- CaSeO₃ (P2₁/c): DFT-r2SCAN net magnetic moment 0.0 μB/atom
- K8Ag8Bi7ScCl40 (P-1): HSEsol net magnetic moment 0.0 μB/atom
- Ca2Bi2O5 (P21/m): HSEsol net magnetic moment 0.0 μB/atom
- TaNiSr₂O₆ (I4/m): DFT-r2SCAN net magnetic moment 0.1 μB/atom
- WMnMg₂O₆ (R3): DFT-r2SCAN net magnetic moment 0.0 μB/atom
- RbLa2CuSe4 (Cmcm): DFT-HSE06 net magnetic moment 0.0 μB/atom
- Zn₈Cu₄Ca (I4/mmm): r2SCAN+rVV10 net magnetic moment 0.0 μB/atom
- Ag₂Mg₄La (P4₂/mnm): r2SCAN+rVV10 net magnetic moment 0.0 μB/atom
- Zn₂AuCs₂ (P3m1): rev-vdW-DF2 net magnetic moment 0.0 μB/atom
- AlLa₃Te₆ (Cmc2₁): DFT-HSE06 net magnetic moment 0.0 μB/atom
- AlCo₅Fe₂ (Pbam): DFT-r2SCAN net magnetic moment 1.7 μB/atom
- V₁₂Ag₁₁TlF₇₂ (C2/m): DFT-r2SCAN net magnetic moment 0.0 μB/atom
- Cd₃Ti₃O (Fd-3m): DFT-r2SCAN (remark: the magnetic order is undecided) net magnetic moment 0.0 μB/atom
- ScGa3Nb12O36 (Cm): r2SCANh net magnetic moment 0.0 μB/atom
- Au₂Ba₃ (R-3): r2SCAN+rVV10 (remark: the magnetic order is undecided) net magnetic moment 0.0 μB/atom
- In₄Mg₄Ca₃ (Immm): DFT-r2SCAN net magnetic moment 0.0 μB/atom
- Cu₂CaSiSe₂S₂ (C2): DFT-r2SCAN net magnetic moment 0.0 μB/atom
- TaTlO₃ (C2/m): DFT-HSE06 net magnetic moment 0.0 μB/atom
- GaCu₂Se₂S (Cc): DFT-HSE06 net magnetic moment 0.0 μB/atom
- K2ZnBr3Cl (P21/m): r2SCAN+rVV10 net magnetic moment 0.0 μB/atom
- AuRh₂Hf (P4/mmm): DFT-r2SCAN (remark: the magnetic order is undecided) net magnetic moment 0.1 μB/atom
- Ta₂MgN₃ (P6₃/mcm): DFT-r2SCAN net magnetic moment 0.0 μB/atom
- WNb₃Se₈ (P6₃/mmc): r2SCAN+rVV10 net magnetic moment 0.0 μB/atom
- Sr7Mg16NiO24 (P1): PBE0 (remark: the magnetic order is undecided) net magnetic moment 0.0 μB/atom